Calculated properties

PBEsol gives Nb4CP3 (Pmmm) (at 10 GPa) a longest distance from C to its first shell of neighbours of 2.413 Å and a change in volume of -4.607 %.